Simulation summary

Calculations on the (11-20) facet of rhombohedral ordered Na0.5Li0.5Cl [R-3m, #166] (5.6 Å film) with PET-OMAD-S (machine-learned potential) yield a surface formation energy of 0.4 J/m².
With MACE-MPA-0 (machine-learned potential), we obtain for the (010) facet of monoclinic InScAl2O6 [P21/c, #14] (7.7 Å film) a surface formation energy of 1.0 J/m².
With PBEsol, we obtain for the (100) facet of tetragonal AuCuBi [P4/nmm, #129] (4.2 Å film) a surface formation energy of 0.8 J/m².
Calculations on the (100) facet of monoclinic Ti3CN2 [C2/m, #12] (4.5 Å film) with PET-MAD-S 1.6 (machine-learned potential) yield a surface formation energy of 3.8 J/m².